DFT results

Formula; Space group; Case; Method; Remark; Result
Ni2Al3; P-3m1, no. 164; point defect Co_Ni, chemical potentials bounded by the elemental phases or spontaneous vacancy formation, competing compounds not considered; PBEsol on r²SCAN geometries; not checked against measurements; "solution energy of Co under Ni-rich conditions, relative to bulk Co 0.34 eV; solution energy of Co under Al-rich conditions, relative to bulk Co -1.21 eV"
titanium disilicide; Fddd, no. 70; point defect Y_Ti, chemical potentials bounded by the elemental phases or spontaneous vacancy formation, competing compounds not considered; PBEsol on r²SCAN geometries; not checked against measurements; "solution energy of Y under Ti-rich conditions, relative to bulk Y 2.17 eV; solution energy of Y under Si-rich conditions, relative to bulk Y 0.16 eV"
PtAl2; Fm-3m; Sb on Al's site; PBEsol on r²SCAN geometries; not checked against measurements; heat of solution of antimony (references: bulk Sb and bulk Al) 0.88 eV
ScAl; Pm-3m, no. 221; point defect Ge_Sc, chemical potentials bounded by the elemental phases or spontaneous vacancy formation, competing compounds not considered; optB86b-vdW on r²SCAN geometries; not checked against measurements; "solution energy of Ge under Sc-rich conditions, relative to bulk Ge 1.31 eV; solution energy of Ge under Al-rich conditions, relative to bulk Ge 0.35 eV"
Ti2AlN; P63/mmc, no. 194; point defect Li_i; RPBE on r²SCAN geometries; not checked against measurements; solution energy of Li relative to bulk Li 1.89 eV
niobium carbide; Fm-3m, no. 225; point defect Ni_C; PBEsol on r²SCAN geometries; "not checked against measurements; the ideal crystal is unstable in this method"; heat of solution of nickel (references: bulk Ni, diamond-phase carbon) 1.77 eV
rhenium; P63/mmc, no. 194; point defect Ge_Re; r2SCAN; not checked against measurements; solution energy of Ge relative to bulk Ge 0.56 eV
TaN; P-62m; Si on N's site, rich limits set by the pure elements or spontaneous vacancies, ignoring other compounds; optB86b-vdW on r²SCAN geometries; "not checked against measurements; may not be converged with the cell's size"; "solution energy of Si under Ta-rich conditions, relative to bulk Si 3.75 eV; solution energy of Si under N-rich conditions, relative to bulk Si 6.43 eV"